trigonal Ba₅Ta₂Nb₂O₁₅ (P-3m1); r²SCAN; magnetic moment: 0.0 μB/atom
Li12MgTa4O17 (I4/m); r²SCAN+rVV10; magnetic moment: 0.0 μB/atom
hexagonal Y₃CuAg₂In₃ (P-62m); PBEsol; magnetic moment: 0.0 μB/atom
orthorhombic BiCoO₃ (Pnma); r²SCAN+U; magnetic moment: 0.0 μB/atom
Ag3RhBr6 (P21/c); r²SCAN; magnetic moment: 0.0 μB/atom
rhombohedral KGeBr₃ (R3c); r²SCAN+rVV10; magnetic moment: 0.0 μB/atom
monoclinic GeSi₂O₆ (C2); r²SCAN; magnetic moment: 0.0 μB/atom
wurtzite ZnSe (P6₃mc); r²SCAN+rVV10; magnetic moment: 0.0 μB/atom
trigonal SrBNCl₂ (P3m1); r²SCAN+rVV10; magnetic moment: 0.0 μB/atom
tetragonal LaMgSb (I4/mmm); r²SCAN; magnetic moment: 0.0 μB/atom
rhombohedral Fe₂Co₃Al₅ (R-3m); r²SCAN (remark: the magnetic order is undecided); magnetic moment: 0.0 μB/atom
orthorhombic YZr₄Si₃ (Cmcm); r²SCAN; magnetic moment: 0.0 μB/atom